Na3PaI6Br2 (space group C2/m); r²SCAN+rVV10; bromine 4p band centre (filled states only, valence band top at zero): -0.64 eV
K2CaYbSb2 (space group P-4m2); r²SCAN+rVV10; antimony 5s band centre (filled states only, valence band top at zero): -9.21 eV; Sb 5p PDOS per atom integrated over occupied states: 4.5; antimony 5p band centre (filled states only, valence band top at zero): -2.28 eV
CsMgSbTe3 (space group Cmc2_1); r²SCAN+rVV10; tellurium 5s band centre (filled states only, valence band top at zero): -10.60 eV; Te 5p PDOS per atom integrated over occupied states: 4.8; tellurium 5p band centre (filled states only, valence band top at zero): -1.98 eV
CeAgTeS (space group R-3m); r²SCAN+rVV10; tellurium 5s band centre (filled states only, valence band top at zero): -11.81 eV; Te 5p PDOS per atom integrated over occupied states: 4.7; tellurium 5p band centre (filled states only, valence band top at zero): -3.24 eV; S 3p PDOS per atom integrated over occupied states: 4.6; sulfur 3p band centre (filled states only, valence band top at zero): -3.47 eV
Li2Tl2Se3S (space group C2); r²SCAN+rVV10; sulfur 3p band centre (filled states only, valence band top at zero): -1.82 eV
KCeAgS3 (space group Cmcm); r²SCAN+rVV10; cerium 4f band centre (filled states only, valence band top at zero): -0.68 eV; S 3p PDOS per atom integrated over occupied states: 4.7; sulfur 3p band centre (filled states only, valence band top at zero): -1.78 eV
CsErMnCl6 (space group P312); r²SCAN+U+rVV10; chlorine 3p band centre (filled states only, valence band top at zero): -2.03 eV
CsGdMgTe3 (space group Cmcm); r²SCAN+rVV10; tellurium 5s band centre (filled states only, valence band top at zero): -10.09 eV; Te 5p PDOS per atom integrated over occupied states: 4.9; tellurium 5p band centre (filled states only, valence band top at zero): -1.55 eV